Calculated properties

Ti in Fd-3m / GGA-PBEsol / bulk elastic modulus 103 GPa; vs measured: Ti (hcp, P63/mmc): bulk modulus = 110 GPa
tetragonal Pd5MnLi4 in P4/mmm / SevenNet-l3i5 (machine-learned potential) (remark: not the ground state) / bulk elastic modulus 86 GPa